First-principles data

Formula, Symmetry, System, Method, Remark, E_surf [J/m2]
Sc3PtZn2, No. 164, (10-13) surface, r2SCAN, -, 1.45
MgGeBi2, No. 122, (114) surface, r²SCAN+rVV10, -, 0.53
Sc4FePd3Sb4, P-43m, (210) surface, r²SCAN+rVV10, -, 1.55
Nb4V3Mn11, No. 164, (01-11) surface, r2SCAN, -, 2.23
NaCuMnSe2, No. 156, (01-11) surface, r2SCAN, -, 0.34
BiPo2O5F, No. 156, (11-21) surface, r2SCAN, perhaps lowered by a distortion, 0.33
KMn2AsTe, No. 107, (105) surface, r²SCAN+rVV10, may be polar, 0.57
YFeSi2, No. 63, (150) surface, r2SCAN, -, 1.24
Ti2CrGa5, No. 123, (100) surface, r2SCAN, -, 1.34
NaZnIn3Bi4, No. 215, (100) surface, r²SCAN+rVV10, -, 0.50
V12Cu3Ga4AlN4, No. 146, (3-1-21) surface, r2SCAN, -, 2.63
PrNiGe3, Cmmm, "(101) surface, no spin", r2SCAN, -, 1.21
K4PbO3(O2), No. 2, (110) surface, r2SCAN, -, 0.36
rutile NbO2, No. 136, (100) surface, r2SCAN, -, 1.18
LiBe4P3, No. 107, (001) surface, r2SCAN, may be polar, 0.37
AcMgAgBiAs, No. 156, (11-20) surface, r²SCAN+rVV10, -, 0.83